PET-OMat-S+D3(BJ) (machine-learned potential) run on rock-salt strontium monoselenide (Fm-3m), Cl replacing Se (Cl_Se), 1 in 16 finished: substitution energy = -0.3 eV
HSE06@PBE run on matlockite-type BaFCl (P4/nmm), (100) surface, 11.1 Å film finished: conduction band minimum below the vacuum level = 1.0 eV